formula & space group & theory & G-modulus [GPa] & Young's modulus E [GPa] \\
\hline
KGe2N3 & Cmc21 & r2SCAN+rVV10 & 88 & 224 \\